First-principles data

| Compound | Space group | Case | Functional | Remark | Result | experiment |
|---|---|---|---|---|---|---|
| hexagonal Cs2 Ge3 O9 Ti1 | P6<sub>3</sub>/m | - | r2SCAN | - | formation energy -2.22 eV/atom | - |
| tetragonal Ba4 F10 Sn1 | I4/m | electrons in the conduction band | HSE06 with spin–orbit coupling | - | highest power factor over relaxation time (300 K) 8.5 ×10¹⁰ W/(m K² s); highest power factor over relaxation time (600 K) 11 ×10¹⁰ W/(m K² s); highest power factor over relaxation time (900 K) 9.5 ×10¹⁰ W/(m K² s) | - |
| triclinic F3 O2 V2 | P-1 | - | r²SCAN+U | - | highest phonon frequency 755 cm-1; highest longitudinal phonon frequency at gamma 723 cm-1; mean phonon frequency 349 cm-1; Debye temperature of the mean phonon frequency 670 K; widest phonon gap 0 cm-1; zero point energy 65.0 meV/atom | - |
| TeO2 | C2/c | at 300 K | r²SCAN+rVV10 | - | cubic forces at classical thermal displacements percent of harmonic 13; four phonon percent of heat carrying phonons scattering 9; tunnelling percent of conductivity 2 | - |
| cubic Cs3 F3 H12 N4 | I-43d | - | r2SCAN | - | strongest Raman line 3323 cm-1; strongest Raman line percent of area 48; strongest Raman line efficiency 91 ×10⁻⁹ per cm per sr; total Raman efficiency 190 ×10⁻⁹ per cm per sr; mean electronic permittivity 2.33 | - |
| tetragonal Ba1 Ca2 F10 Sr2 | I4/mmm | - | r2SCAN | - | isochoric specific heat at 298 K 0.578 J/(g K) | - |
| Ba2LaBiO6 | Pn-3 | - | r2SCAN | - | formation energy -2.59 eV/atom | - |
| orthorhombic CDA | Fdd2 | free holes | r²SCAN with spin–orbit coupling | The holes are so heavy that they may hop rather than move in bands, which the calculation assumes | highest power factor over relaxation time (300 K) 6.2 ×10¹⁰ W/(m K² s); highest power factor over relaxation time (600 K) 7.0 ×10¹⁰ W/(m K² s); highest power factor over relaxation time (900 K) 6.5 ×10¹⁰ W/(m K² s) | - |
| Sn(NH2)2F2 | C2/m | - | r²SCAN+rVV10 | - | highest phonon frequency 3514 cm-1; highest longitudinal phonon frequency at gamma 3514 cm-1; mean phonon frequency 976 cm-1; Debye temperature of the mean phonon frequency 1872 K; widest phonon gap 1722 cm-1; zero point energy 181.4 meV/atom | - |
| monoclinic calcium titanosilicate | C2/c | - | r2SCAN | - | formation energy -3.32 eV/atom | CaTiSiO5 (P21/c): formation enthalpy -613.6 kcal/mol, or -3.326 eV/atom (298 K) |
| suolunite (Ca<sub>2</sub>Si<sub>2</sub>O<sub>5</sub>(OH)<sub>2</sub>·H<sub>2</sub>O) | - | - | r2SCAN | signs depend on the cell's orientation | piezoelectric stress coefficient (e15) -0.12 C/m²; piezoelectric stress coefficient (e24) -0.11 C/m²; piezoelectric stress coefficient (e31) -0.25 C/m²; piezoelectric stress coefficient (e32) -0.32 C/m²; piezoelectric stress coefficient (e33) -0.82 C/m² | - |
| orthorhombic cadmium diphosphide | Pna2<sub>1</sub> | - | r2SCAN | - | strongest Raman line 452 cm-1; strongest Raman line percent of area 14; strongest Raman line efficiency 340 ×10⁻⁹ per cm per sr; total Raman efficiency 2400 ×10⁻⁹ per cm per sr; mean electronic permittivity 8.77 | CdP2 (tetragonal): electronic permittivity 7.7 (single crystal, along c, 300 K, infrared reflectivity oscillator fit) |
| CaIn2P2 | R-3m | electrons | r²SCAN with spin–orbit coupling | The undoped crystal's own electrons and holes change the coefficient by 10 μV/K or more up to 10¹⁸ per cm³ at 900 K, and the second set's often at heavier doping and lower temperature too. Those values hang on the gap, and on giving electrons and holes the same relaxation time. r2SCAN usually makes a gap too narrow. HSE06 gives these bands a gap of 1.13 eV | Seebeck coefficient at 900 K (doping 1e+18 per cm³) -519 μV/K; Seebeck coefficient at 900 K (doping 1e+19 per cm³) -436 μV/K; Seebeck coefficient at 900 K (doping 1e+20 per cm³) -257 μV/K; Seebeck coefficient at 900 K (doping 1e+21 per cm³) -126 μV/K | - |
| orthorhombic Ba2 Cu2 O5 | Pna2<sub>1</sub> | - | r²SCAN with spin–orbit coupling | The undoped crystal's own electrons and holes change the coefficient by 10 μV/K or more up to 10¹⁹ per cm³ at 900 K, and the second set's often at heavier doping and lower temperature too. Those values, of which some even have their sign reversed, hang on the gap, and on giving electrons and holes the same relaxation time. r2SCAN usually makes a gap too narrow. HSE06 gives these bands a gap of 2.54 eV; The holes are so heavy that they may hop rather than move in bands, which the calculation assumes | undoped carriers of each sign (900 K) 9.4e+17 per cm³ | - |
| CuGe2P3 | Imm2 | - | r2SCAN | - | compliances at 0 K (S11) 7.68 1/TPa; compliances at 0 K (S22) 6.23 1/TPa; compliances at 0 K (S33) 9.80 1/TPa; compliances at 0 K (S12) -0.15 1/TPa; compliances at 0 K (S13) -3.52 1/TPa; compliances at 0 K (S23) -2.46 1/TPa | - |
| WMo3Se4S4 | P3m1 | at 600 K | r²SCAN+rVV10 | - | cubic forces at classical thermal displacements percent of harmonic 17; four phonon percent of heat carrying phonons scattering 4; tunnelling percent of conductivity 0.00 | - |